Computed values

Q: What does ωB97M-V//ωB97X-D3(BJ) give for the GeF3 + Br⁺ + 2e⁻ channel in the electron ionization of gas-phase GeF3Br (remark: not checked against measurements)?
A: The thermochemical onset at 0 K is 15.00 eV.

Q: What does transition-state theory with Eckart tunneling on r²SCAN-D4//ωB97X-D3(BJ) give for the gas-phase oxidative addition Pt(CH3)2(cod) + CH4 → PtH(CH3)3(cod) (cod: 1,5-cyclooctadiene) (remark: the same calculation in ωB97M-V missed its lab check on rates; may be far slower at low pressure)?
A: The log10 k_HPL at 100 °C (k in cm³/molecule/s) is -41.3, the log10 k_HPL at 200 °C (k in cm³/molecule/s) is -35.5, the log10 k_HPL at 300 °C (k in cm³/molecule/s) is -31.6 and the log10 k_HPL at 400 °C (k in cm³/molecule/s) is -28.8.

Task: estimate the vdW-DF2 result for EtI adsorbed on TiN(111), with a full layer of O in the places of the next N (molecularly adsorbed at 1.08 per nm²) (remark: not checked against measurements; an idealized termination).
Answer: electronic adsorption energy ΔE_ads, exothermic negative -0.38 eV

Task: estimate the HSE06 (partly with r²SCAN force constants) + T-matrix and Boltzmann transport result for N substituting for O in cubic indium(III) oxide (neutral charge state, 1 unpaired electron, defect concentration 1 × 10²⁰ cm⁻³) (remark: the same calculation in r2SCAN missed its lab check; leaves out scattering by the defect's spin or reorientation).
Answer: lattice thermal conductivity suppression (1 − κ_L/κ_L,0) at 300 K 4.9 % and increase in thermal resistivity at 300 K 4.0 m K/kW

Q: What does scalar-relativistic r²SCAN give for a free pair of neutral selenium and strontium atoms (lowest electronic state found, unrestricted calculation) (remark: spin-contaminated, so the true ground state's may differ)?
A: The number of excess majority-spin electrons at a distance of 0.4 Å is 0.00.

Task: estimate the ωB97M-V//r²SCAN+rVV10 result for the reaction O-Hf(C5H5)(NMe2)2* + O → O-Hf(C5H5)(NMe2)(NMeCH2)* + OH (hydrogen abstraction by a radical; following O-H* + HfCp(NMe2)3 → O-Hf(C5H5)(NMe2)2* + HNMe2; the grafted Hf is bonded to one O of the surface) on α-cristobalite SiO2(101) with single silanols (one OH per surface Si) at 4.9 per nm² (1.63 nm² surface cell) (remark: not checked against measurements).
Answer: energy of the separated products relative to the separated reactants -0.45 eV and reaction energy ΔE, separated reactants → separated products, at the most favorable site found -0.48 eV

Task: estimate the ωB97M-V//ωB97X-D3(BJ) result for the gas-phase reaction SiHCl2Br⁻ → SiHCl2⁻ + Br (remark: not checked against measurements).
Answer: ΔE_diss(0 K) 2.17 eV

Q: What does ωB97M-V/C-PCM//B3LYP-D4 with no outer waters and a literature proton hydration energy give for the aqueous equilibrium C6H11N3O2²⁺ ⇌ C6H10N3O2⁺ + H⁺ (ligand, in any protonation state: L-histidinate) (remark: the same calculation in ωB97M-V/SMD missed its lab check)?
A: The pK_a at 25 °C is -3.1.

Task: estimate the PBE0-D3(BJ)/SMD//B3LYP-D4 result for Si–N bond cleavage by HF together with H3O⁺ in the silicon nitride cluster model Si(NH2)2(OH)-NH2 in aqueous solution (3 extra explicit H2O, [preassociated etchant] = 1 M, associative mechanism) (remark: this method missed its lab check).
Answer: ΔG of the reactant complex vs. separated reactants (25 °C) -41.3 kJ/mol, first transition-state free energy referenced to the reactants at infinite separation (silicon–fluorine bond formation, 25 °C) -22.6 kJ/mol, G_rel of the intermediate (adduct, 25 °C, separated reactants as reference) -122.8 kJ/mol, G_rel(TS2) at 25 °C (Si–N bond rupture, isolated reactants = 0) -72.4 kJ/mol and ΔG_PC relative to isolated reactants (T = 25 °C) -172.4 kJ/mol

Task: estimate the hybrid DFT (HSE06) result for cubic Laves phase Al2Ca (r2SCAN-relaxed structure).
Answer: mean Fermi velocity v_F 9.78 ×10⁵ m/s

Q: What does a mean-field microkinetic model on r²SCAN+rVV10//rev-vdW-DF2 (worse than guessing on published processes) give for thermal ALD of RuSi on Ru/Si-terminated CsCl-type RuSi(110) from Ru(C6H6)(chd), then SiH3Cl (doses: 10 Pa for 2 s then 100 Pa for 10 s, with 5 s purges, chd: 1,3-cyclohexadiene) (remark: this model missed its lab check; growth from the precursor alone may be false; the model has no sink for the precursor's carbon, so any that stays limits growth; some by-products' volatility is assumed; saturation is unsure, as dense layers rebuild the surface; no growth of RuSi, with solid SiC favoured; that may be false, as this functional puts deposition too far uphill; not yet steady)?
A: The net Ru growth per cycle at 400 °C is 0.013 atoms/nm² and the net Si growth per cycle at 400 °C is 0.020 atoms/nm².

Q: What does hybrid DFT (HSE06) give for O-vacancy defect near the interface of an amorphous Al2O3 film on amorphous In3GaZn2O8 (depth 6.7 Å from interface 2 into amorphous In3GaZn2O8, site bonded to 4 In, E_F at VBM(a-In3GaZn2O8), relative to gas-phase O2 molecules) (remark: one site in one model; the defect moves or rebonds away from this site; not converged with the cell's size; a lower structure may be missing; not checked against measurements)?
A: The formation energy for a defect charge of +2 is -3.18 eV.

Q: What does r²SCAN+rVV10 give for one CO molecule in bridged organosilica glass (SiCOH) with 25% CH2 and 75% O bridges (simulated as Si32C16O48H32) (most stable site in a single supercell, center 3.26 Å from the nearest unperturbed host atom, shortest guest–host distance d(O–H) = 3.07 Å, static) (remark: the glass is a bond-switching model)?
A: The molecular Bader charge is -0.01 e, the molecular bond distance d_mol is 1.136 Å, the maximum atomic displacement of the glass is 0.03 Å and the host strain energy is 0.00 eV.

Task: estimate the DFT (r2SCAN) result for migration of the Ta interstitial in dititanium nitride (Ti2N) in P42/mnm, tetragonal (remark: not checked against measurements).
Answer: E_m along [110] 1.64 eV, activation energy for migration in three dimensions 1.75 eV, E_sol of Ta at the highest saddle point (μ_Ta = E_bulk) 7.32 eV, relative energy of the true interstitial configuration, referenced to the most stable configuration with the atom on a host site 0.93 eV and interstitial migration energy E_m along a path that never takes a substitutional site 0.82 eV

Task: estimate the PBEsol ΔSCF on r²SCAN+rVV10 geometries result for a surface O atom (bonded to H and 2 Zn; accepting an H bond from O; 0.2 Å above the adsorbate-free surface's top heavy atom) beside reacted EtSH (split into C2H5S (on Zn) and H (on O)) on hydroxylated wurtzite ZnO(0001) with a bridging OH density of 5.6 × 10¹⁴ cm⁻² (adsorbed at a surface density of 0.92 × 10¹⁴ per cm²) (remark: its lab check passed, but had no case like this; the slab has an unscreened polarization field; the slab's own field lowers the top's lines by roughly 0.2 eV against the substrate's; other products may be lower).
Answer: binding energy E_b of the oxygen 1s level with respect to the vacuum level of the surface without adsorbates (calibrated to one measured line) 534.86 eV and O 1s core-level shift with respect to the substrate line 1.33 eV

Task: estimate the r²SCAN+rVV10//rev-vdW-DF2 result for the reaction HI* + O* → OH* + I* on Al/Rh-terminated RhAl(110) (remark: not checked against measurements).
Answer: energy of reaction with all species adsorbed separately -1.59 eV

Q: What does LC-ωPBE-D3(BJ)/SMD//B3LYP-D4 give for hydrolysis of the Si–O bond in the SiO2 cluster model Si(OH)3-OSi(OH)F2 by H2O in aqueous solution (in neat water with 3 additional explicit waters, associative route) (remark: this method missed its lab check; in ωB97M-V/SMD it lies below a neighboring minimum, so is no barrier from that side)?
A: The first transition-state Gibbs energy referenced to infinitely separated reactants (silicon–oxygen bond formation and 2 hydrogen transfers, 25 °C) is 62.1 kJ/mol and the Gibbs energy of the Si–O cleavage/H-transfer transition state TS2 at 25 °C relative to the reactants at infinite separation is 67.6 kJ/mol.

Q: What does DFT (LDA) give for rutile TiO2 codoped with 1 Mg_Ti and 2 F_O per 16 f.u. (lowest-energy configuration found, zero stress, space group C2/m, axes of the ideal rutile cell with a ≤ b) (remark: not checked against measurements)?
A: The a is 4.564 Å, the unit-cell dimension b is 4.564 Å, the lattice parameter c is 2.924 Å, the cell volume divided by the number of formula units is 30.45 Å^3 and the largest deviation of α, β or γ from 90° is 0.5 deg.

Task: estimate the DFT (r2SCAN) result for m-Hf0.5Zr0.5O2 (space group P21/c) with substitutional Al at 6.25% and Ge at 3.12% of cation sites plus charge-compensating vacancies at 1.56% of O sites (no applied stress, one SQS realization with cell contents Zr15Hf14Al2GeO63) (remark: not checked against measurements).
Answer: relative energy with respect to the ferroelectric Pca2_1 phase -38.7 meV per formula unit

Task: estimate the rev-vdW-DF2//r²SCAN+rVV10 result for the reaction SiCl2(g) + H* → SiHCl2* (insertion in a surface bond) at a surface Si atom that is rebonded to a step on H-covered Si(001)-2×1 with rebonded SB steps (4.73 nm² surface cell) (remark: not checked against measurements).
Answer: activation barrier relative to the adsorbed state 0.71 eV, TS energy vs. separated reactants 0.06 eV, energy barrier of the reverse step 1.85 eV and maximum uphill energy along the reaction pathway, from any state to any later one 0.71 eV

Q: What does r²SCAN+rVV10 give for the reaction Si-O + HF → Si-F + H-O of one molecule with one Si-O bond in Si30B8O72 glass (a borosilicate with cation ratio B:Si = 4:15) (bond with the minimum transition-state energy among those sampled) (remark: barely checked against measurements; the glass is a bond-switching model; probably about 0.2 eV too low, to judge by coupled cluster on molecules)?
A: The transition-state energy above the molecule's lowest state beside the bond is 1.10 eV.

Q: What does DFT (LDA) give for polar orthorhombic (Pca21) Hf0.5Zr0.5O2 with Y on 6.25% of the cation sites and compensating vacancies on 1.56% of the O sites ((001) film at -2% biaxial strain, one quasi-random Hf15Zr15Y2O63 cell, uniform polarization reversal with the polar and spacer layers swapping roles) (remark: not checked against measurements)?
A: The switching barrier E_b is 43.4 meV per formula unit, the E_reversed − E_initial (dopants fixed in place) is 24.3 meV per formula unit and the spontaneous polarisation along c, taken as half the switched charge is 55.5 μC cm⁻².

Task: estimate the ωB97M-V//ωB97X-D3(BJ) result for the gas-phase ion-pair formation e⁻ + P(iPr)Cl2 → P(iPr)Cl⁺ + Cl⁻ + e⁻ (remark: not checked against measurements).
Answer: thermochemical onset at 0 K 7.72 eV

Task: estimate the r²SCAN ΔSCF on r²SCAN+rVV10 geometries result for a C atom (bonded to H, 2 C and Ni; one of 8 alike) of intact adsorbed NiCp2 on pristine (010) facet of Pnma NiSi (smallest lattice constant b) (adsorbed at a surface density of 0.89 × 10¹⁴ per cm²) (remark: its lab check passed, but had no case like this; the thin slab distorts; the surface is metastable, as it has a lower form; partly dissociated, with a bond stretched by over 18%; the hole is probably overscreened in this small cell; a charge-transfer final state, so the main line may lie higher).
Answer: BE(C 1s) relative to the Fermi edge with single-line experimental calibration 284.65 eV

Q: What does transition-state theory on r²SCAN+rVV10 give for the reaction O-H* + SiMe3(NMe2) → O-SiMe3* + HNMe2 (SiMe3(NMe2) = (dimethylamino)trimethylsilane) on (001)-oriented monoclinic HfO2 with an aminated surface of 3.8 NH2 bridges and 3.8 OH bridges per nm² (1.06 nm² periodic slab, gas held at 10 Pa) (remark: this method missed its lab check on sticking probabilities; a lower path may exist; the slab has a lower form; with estimated vibrations)?
A: The log10 of the pre-exponential factor for the reaction from the adsorbed state in s⁻¹ at 250 °C is 10.9 and the log10 of the forward rate constant from the adsorbed state (s⁻¹) at 250 °C is -10.2.

Task: estimate the r²SCAN on r²SCAN+rVV10 geometries result for a Hf atom (bonded to 4 Cl, and to Al of the surface) of intact adsorbed HfCl4 on bare RuAl(110) (coverage 1.00 per nm²) (remark: at best metastable, as a reacted form is lower).
Answer: net Bader charge of the hafnium atom in the ground state 1.76 e, QTAIM charge of Hf in the presence of the core hole, including the hole's charge 1.24 e and increase in the adsorbate's Bader electron population with the core hole (an overestimate of the charge transfer) 1.33

Q: What does PBE0-D3(BJ)/SMD//B3LYP-D4 give for Si–O bond rupture on acid hydrolysis of Si(OH)3-OH with H3O⁺ in aqueous medium (with 3 extra explicit water molecules and 1 M etchant, via an associative route) (remark: this method missed its lab check; probably too high, as the hydronium must stay beside the bond)?
A: The ΔG of the reactant complex vs. separated reactants (25 °C) is 24.0 kJ/mol, the relative Gibbs energy of TS1 (Si-O bond forming and H transfer, 25 °C, separated reactants taken as zero) is 65.9 kJ/mol, the G_rel of the intermediate (adduct, 25 °C, separated reactants as reference) is 68.3 kJ/mol, the Gibbs energy of the Si–O cleavage/H-transfer transition state TS2 at 25 °C relative to the reactants at infinite separation is 65.2 kJ/mol and the ΔG_PC relative to isolated reactants (T = 25 °C) is 22.9 kJ/mol.

Task: estimate the DFT (r2SCAN) result for Si on Al's site in alpha-Al2O3 in R-3c (charge +1).
Answer: d_Si–O (3 nearest O) 1.76 Å, radial force constant k_r between Si and each of its 3 nearest O neighbours 7.4 eV/Å², interatomic distance r between Si and its 4th–6th closest O atoms 1.87 Å and radial spring constant between silicon and the 4th to 6th closest oxygen atoms 1.1 eV/Å²

Task: estimate the DFT (LDA) result for wurtzite Al0.75Sc0.25N with Ga on 8.33% of the cation sites ((0001) film at +1% biaxial strain, one quasi-random Al32Sc12Ga4N48 cell) (remark: not checked against measurements).
Answer: longitudinal acoustic velocity along c (open circuit) 8.67 km/s

Q: What does rev-vdW-DF2 on r²SCAN+rVV10 geometries give for the reaction Si-C + H2 → Si-H + H-C of one molecule with one Si-C bond in amorphous SiOCN with 11% H (modelled as Si40O40N18C10H14) (at one 1.93 Å bond picked as typical, with the attacked Si bonded to 1 O, 1 N and 2 C, and the leaving C to 4 Si at angles of 102°, 107° and 113° to the bond) (remark: not checked against measurements; the glass is a bond-switching model)?
A: The reactant complex energy with respect to the isolated molecule and the empty glass is 1.77 eV.

Task: estimate the HSE06 on r²SCAN+rVV10 geometries result for zincblende GaN with 4.17% Sb cation substitution (no applied stress, one SQS realization with cell contents Ga46Sb2N48) (remark: not checked against measurements).
Answer: total energy difference with respect to the wurtzite phase 26.1 meV per formula unit

Q: What does transition-state theory on r²SCAN+rVV10 give for the reaction Si-O + HCl → Si-Cl + H-O of one molecule with one Si-O bond in non-crystalline silicon oxycarbide containing 9 atom % C but no H (simulation cell Si42C10O64) (at one 1.68 Å bond selected for a low product energy, attacked Si coordinated by 3 O and 1 C, leaving O by 2 Si, Si–O–Si angle 125°) (remark: not checked against measurements; the glass is a bond-switching model; may be several orders of magnitude too high; no tunnelling or back reaction)?
A: The log10 of the rate constant in s⁻¹ from the pre-reaction complex at 25 °C is 0.3 and the log10 per-bond rate (s⁻¹, equilibrated with 1 bar of gas, 25 °C) is 0.3.